formula; space group; case; theory; remark; surface energy [J/m2]
La₂ScGe₂; P4/mbm; (100)-oriented surface, slab thickness = 7.5 Å; DFT-PBEsol; -; 1.35
MoPd₃; R3̄m; (112̄0)-oriented surface, slab thickness = 11.0 Å; HISS; doubtful: it includes the strain energy of another functional's geometry; 1.69
TaNiGe; Pnma; (100) surface, 12.4 Å film; DFT-PBEsol; -; 2.93
Zn₃S₂Se; Cmc2₁; (110)-oriented surface, slab thickness = 7.6 Å; PBEsol+D3(BJ); doubtful: it includes the strain energy of another functional's geometry; 0.68
Rh₃Pd; P4/mmm; (110)-oriented surface, slab thickness = 5.7 Å; GAM; doubtful: it includes the strain energy of another functional's geometry; 1.93
Sr₃Si₂As₄; C2/c; (001)-oriented surface, slab thickness = 6.2 Å; DFT (r2SCAN); -; 0.46
Pb5Se2Te3; R-3m; (11-20) surface, 6.7 Å film; r2SCAN+rVV10; -; 0.61
RuSbP; Pmn2₁; (100)-oriented surface, slab thickness = 12.1 Å; HSEsol; doubtful: it includes the strain energy of another functional's geometry; 1.76
Tb₂O₃; P3̄m1; (0001)-oriented surface, slab thickness = 11.5 Å; SevenNet-0 (machine-learned potential); -; 0.77
orthorhombic RuB₂; -; (100)-oriented surface, slab thickness = 5.7 Å; DFT-PBEsol; -; 2.88
Cd3Se2Te; Imm2; (010) surface, 13.2 Å film; DFT-PBEsol; -; 0.34
Co₂Pd₂Ni; I4mm; (110)-oriented surface, slab thickness = 7.4 Å; MACE-MPA-0 (machine-learned potential); -; 1.85
Ti3Nb2Ru5; P4/mmm; (101) surface, 9.0 Å film; vdW-DF3-opt2; doubtful: it includes the strain energy of another functional's geometry; 3.00
RhGa3; P42/mnm; (100) surface, 16.2 Å film; N12; doubtful: it includes the strain energy of another functional's geometry; 1.52
Ta₃Mo₄; R3̄m; (0001)-oriented surface, slab thickness = 19.5 Å; PET-OMat-S (machine-learned potential); -; 3.21
AuCu₃In; Imma; (001)-oriented surface, slab thickness = 19.1 Å; DFT-PBEsol; -; 1.35